First-principles data

A B–C defect pair (B$_{C}$–C$_{i}$) in diamond (carbon) (charge 0, spin 1/2, about Cs symmetry, nucleus: C with 4 C at 1.35 to 1.54 Å, 1.35 Å from the atom with the most spin) was studied in r2SCAN on HSE06 geometries, where its Voronoi spin population of the atom equals -0.007 electrons. Within PBEsol on HSE06 geometries, a Si–Si defect pair (Si$_{Hf}$–Si$_{Hf}$) in hafnium silicate (No. 141) (charge +1, spin 1/2, about C1 symmetry, nucleus: Si with 4 O at 1.60 to 1.71 Å, part of the defect, 7.07 Å from the atom with the most spin) is found to have a Voronoi spin population of the atom of 0.000 electrons. Within DD-PBE0 on HSE06 geometries, a B–F defect pair (B$_{Si}$–F$_{i}$) in 4H-silicon carbide (4H polytype, charge -1, spin 1/2, on the quasi-cubic site of Si, about C1 symmetry, nucleus: Si with 4 C at 1.80 to 1.91 Å, 1.8 Å from the atom with the most spin) (remark: this charge is never the stable one) is found to have a Voronoi spin population of the atom of 0.048 electrons. A Ca–F defect pair (Ca$_{Y}$–F$_{O}$) in bixbyite yttrium oxide (charge -1, spin 1/2, on the Y site with 6 O at a mean 2.28 Å, about C1 symmetry, nucleus: Y with 5 O at 2.23 to 2.35 Å and 1 F at 2.34 Å, with the most spin) was studied in r2SCAN on HSE06 geometries, where its Voronoi spin population of the atom equals 0.149 electrons. Within r2SCAN on HSE06 geometries, Si-site Mn in sinoite (disilicon dinitride oxide) (charge -1, spin 2, about C1 symmetry, nucleus: Mn with 1 O at 1.81 Å and 3 N at 1.87 to 1.96 Å, part of the defect and with the most spin) is found to have a Voronoi spin population of the atom of 3.611 electrons. A S–W defect pair (S$_{O}$–W$_{Hf}$) in monoclinic hafnium oxide (charge +1, spin 1/2, on the O site with 4 Hf at a mean 2.20 Å, about C1 symmetry, nucleus: Hf with 7 O at 2.03 to 2.24 Å, 3.23 Å from the atom with the most spin) was studied in DD-PBE0 on HSE06 geometries, where its Voronoi spin population of the atom equals 0.000 electrons. Within r2SCAN on HSE06 geometries, a C-vacancy complex (C$_{Ge}$–V$_{Ge}$) in diamond-cubic germanium (No. 227) (at the measured lattice, charge -3, spin 1/2, about Cs symmetry, nucleus: Ge with 4 Ge at 2.45 Å, 6.43 Å from the atom with the most spin, mean of 3 alike) is found to have a Voronoi spin population of the atom of 0.009 electrons. Within r2SCAN on HSE06 geometries, interstitial H next to interstitial H in ZrSiO4 (I41/amd) (charge +1, spin 1/2, about C1 symmetry, nucleus: O with 1 Si at 1.61 Å and 2 Zr at 2.16 to 2.21 Å, 2.16 Å from the atom with the most spin) (remark: this charge is never the stable one) is found to have a Voronoi spin population of the atom of 0.034 electrons.